Computed values

| Crystal | System | Functional | Remark | Result |
|---|---|---|---|---|
| freestanding AlN thin film with (100) surfaces and 6 cation layers derived from the Fm-3m rocksalt structure | bare surfaces | one-shot HSE06 on r2SCAN+rVV10 orbitals and geometries | this method missed its lab check; the k-mesh can miss a band edge | IP (bulk VBM, average of both sides) 5.39 eV |
| freestanding Al2O3 thin film with (100) surfaces and 6 cation layers derived from the bulk θ structure (C2/m) | indexed on a 11.8 × 2.9 × 5.6 Å cell, 2×1 cell, with 1 × (O replaced by 2 F) on each face per 33 Å² cell | r2SCAN+rVV10 | not checked against measurements; the k-mesh can miss a band edge | average ionization potential of the two surfaces 9.32 eV; mean electron affinity of the two faces 4.01 eV; calculated band gap (counting any surface states) 5.31 eV |
| vacuum-separated ZrO2 (101) slab containing 3 cation planes and constructed from the non-centrosymmetric orthorhombic structure (space group Pca2_1) | uncapped clean surfaces, c-axis polar, sides named for the polarization inherited from the bulk on cutting | HSE06 on r2SCAN+rVV10 geometries | not checked against measurements; the film left that phase as it relaxed, and what it became depends on the search; the k-mesh can miss a band edge | IP of the P+ surface 7.70 eV; IP (P⁻ surface) 7.70 eV; electron affinity E_vac − E_C on the side with positive bound polarization charge 2.81 eV; χ (P⁻ surface) 2.81 eV; calculated band gap (counting any surface states) 4.90 eV |
| vacuum-separated HfO2 (101) slab containing 8 cation planes and constructed from the non-centrosymmetric orthorhombic structure (space group Pca2_1) | polar c axis, 36 Å² surface cell with 4 H2O adsorbed per face and 1 H⁺ moved from the P+ face to the P− face | r2SCAN+rVV10 | the same calculation in HSE06 missed its lab check; some molecules are loosely bound and turn easily; sensitive to the arrangement of H; the k-mesh can miss a band edge | ionisation energy I from bulk E_v at the surface with positive bound charge 6.52 eV; bulk-referenced IP on the negative side of the polarization 4.92 eV |
| a free-standing (10-10) film of 6 cation layers cut from wurtzite (P63mc) GaN | 2×1 cell, with 2 HF taken up on each face per 33 Å² cell | one-shot HSE06 on r2SCAN+rVV10 orbitals and geometries | this method missed its lab check; sensitive to the arrangement of H; the k-mesh can miss a band edge | IP (bulk VBM, average of both sides) 8.52 eV |
| freestanding MgO thin film with (110) surfaces and 3 cation layers derived from the Fm-3m rocksalt structure | bare surfaces | one-shot HSE06 on r2SCAN+rVV10 orbitals and geometries | this method missed its lab check; the k-mesh can miss a band edge | IP (bulk VBM, average of both sides) 5.70 eV |
| free-standing slab model of the anatase (I41/amd) TiO2 (001) surface containing 6 cation layers | 2×2 supercell, 3 NH3 adsorbed on each surface per 57 Å² cell | r2SCAN+rVV10 | not checked against measurements; sensitive to the arrangement of H; the k-mesh can miss a band edge | ionisation potential referenced to the higher of the two faces' vacuum levels 5.31 eV; surface ionization potential on the side where the vacuum level lies lower 4.74 eV; electron affinity (E_vac − E_C), higher-E_vac face 2.97 eV; electron affinity χ at the face with the lower vacuum level 2.41 eV; calculated band gap (counting any surface states) 2.33 eV |
| t-Hf0.5Zr0.5O2 (101) slab in vacuum (P42/nmc, 8 cation layers) | indexed on a 3.6 × 3.6 × 5.2 Å cell, Hf and Zr in alternate planes, in-plane lattice relaxed, with areas as cut, bare | one-shot HSE06 on r2SCAN+rVV10 orbitals and geometries | not checked against measurements; the k-mesh can miss a band edge | ionisation potential referenced to the higher of the two faces' vacuum levels 8.11 eV; surface ionization potential on the side where the vacuum level lies lower 7.86 eV; electron affinity (E_vac − E_C), higher-E_vac face 2.55 eV; electron affinity χ at the face with the lower vacuum level 2.29 eV; calculated band gap (counting any surface states) 5.56 eV |
| free-standing (100)-cut membrane of rutile-structured GeO2 (P42/mnm) comprising 2 cationic layers | bare surfaces | one-shot HSE06 on r2SCAN+rVV10 orbitals and geometries | not checked against measurements; the film left that phase as it relaxed, and what it became depends on the search; the k-mesh can miss a band edge | average ionization potential of the two surfaces 9.13 eV; mean electron affinity of the two faces 4.05 eV; calculated band gap (counting any surface states) 5.08 eV |
| a free-standing (001) film of 6 cation layers cut from polar orthorhombic (Pca21) HfO2 | polar axis c, 1×2 cell, with 2 × (OH⁻ added on the positive face and H⁺ added on the negative face), doped with 1 Ba for Hf and 1 O vacancy per 52 Å² cell, dopants in the outermost cation layer at the polarization's negative face | r2SCAN+rVV10 | not checked against measurements; sensitive to the arrangement of H; the k-mesh can miss a band edge | IP of the P+ surface 6.84 eV; IP (P⁻ surface) 6.34 eV; electron affinity E_vac − E_C on the side with positive bound polarization charge 2.42 eV; χ (P⁻ surface) 1.91 eV; calculated band gap (counting any surface states) 4.43 eV |
| a free-standing (100) film of 6 cation layers cut from rutile (P42/mnm) SnO2 | 2×1 cell, with 1 NH3 taken up on each face per 30 Å² cell | r2SCAN+rVV10 | the same calculation in HSE06 missed its lab check; sensitive to the arrangement of H; the k-mesh can miss a band edge | IP (bulk VBM, average of both sides) 6.29 eV |
| a free-standing (110) film of 14 cation layers cut from zinc blende (F-43m) ZnO | indexed on a 4.5 × 4.5 × 4.5 Å cell, bare | r2SCAN+rVV10 | not checked against measurements; the k-mesh can miss a band edge | average ionization potential of the two surfaces 6.11 eV; mean electron affinity of the two faces 4.91 eV; calculated band gap (counting any surface states) 1.20 eV |